We ran DFT-r2SCAN on ReF4 [I4/m] and found that its density is 6.43 g/cm³ and its cohesive energy is 4.39 eV/atom. In the lab, ReF4 (tetragonal) shows a density of 7.49 g/cm³ (298 K).

When Ba2SbTe [P2_1/c] (NM calculation) is calculated with DFT-r2SCAN, the density is 5.10 g/cm³ and the cohesive energy is 3.81 eV/atom.

We ran r2SCAN+U+rVV10 on KMn2O3(OH) [P2_1/m] and found that its density is 4.05 g/cm³ and its energy above competing phases is 45 meV/atom.

We ran DFT-r2SCAN on cubic RbMnF3 and found that its density is 4.32 g/cm³, its energy above competing phases is -36 meV/atom and its cohesive energy is 4.33 eV/atom. When RbMnF3 (Pm-3m) is measured, the density is 4.3 g/cm³ (298 K, X-ray density).

When NiF4 [Cmce] (NM calculation) is calculated with r2SCAN+U, the density is 4.07 g/cm³ and the states at Fermi level is 0.525 per eV per atom.

When SrLaMnO4 [I4mm] is calculated with DFT-r2SCAN, the density is 6.10 g/cm³, the energy above competing phases is 3 meV/atom, the cohesive energy is 5.92 eV/atom and the states at Fermi level is 0.14 per eV per atom.

When ZrCoZnAl4 [P4/mmm] is calculated with DFT-r2SCAN, the density is 4.88 g/cm³, the energy above competing phases is -5 meV/atom, the cohesive energy is 4.24 eV/atom and the states at Fermi level is 0.30 per eV per atom.

When ThOs2Si2 [I4/mmm] is calculated with DFT-r2SCAN, the density is 12.75 g/cm³, the energy above competing phases is -146 meV/atom, the cohesive energy is 7.13 eV/atom and the states at Fermi level is 0.49 per eV per atom.

We ran DFT-r2SCAN on Chevrel-phase AgMo6S8 and found that its density is 5.68 g/cm³, its energy above competing phases is 31 meV/atom, its cohesive energy is 4.75 eV/atom and its states at Fermi level is 0.54 per eV per atom.

When Rb2Ti(BO3)2 [R-3m] (no spin) is calculated with r2SCAN+rVV10, the density is 4.03 g/cm³ and the cohesive energy is 6.03 eV/atom.

We ran DFT-PBE on LiMg2NTe [P4/mmm] and found that its density is 4.03 g/cm³, its energy above competing phases is 103 meV/atom and its cohesive energy is 3.21 eV/atom.

We ran DFT-PBE on Ni2Mn5O12 [P-1] and found that its density is 5.06 g/cm³, its energy above competing phases is 38 meV/atom and its cohesive energy is 4.97 eV/atom.

We ran r2SCAN+U on AgCoF3 [C2/c] and found that its density is 5.94 g/cm³ and its energy above competing phases is -8 meV/atom.

When NaNiF3 [Pm-3m] is calculated with PBE+U, the density is 3.56 g/cm³.

When Cs2LiAlI6 [Fm-3m] is calculated with r2SCAN+rVV10, the density is 4.64 g/cm³, the energy above competing phases is 68 meV/atom and the cohesive energy is 2.84 eV/atom.

We ran DFT-r2SCAN on Na2Ga3H11 [Pm] and found that its density is 1.99 g/cm³, its energy above competing phases is 39 meV/atom and its cohesive energy is 2.36 eV/atom.